Computed values

When AuPdHf4 (space group P4/mmm) is calculated with r²SCAN, the N(EF) is 0.63 per eV per atom.
We ran r²SCAN on Zn4Pt4Ca3 (space group Immm) and found that its N(EF) is 0.37 per eV per atom.
We ran r²SCAN on YNi5Ge2 (space group Immm) and found that its N(EF) is 0.59 per eV per atom.
We ran r²SCAN on Sn2Nb3TiB2 (space group P3m1) and found that its N(EF) is 0.48 per eV per atom.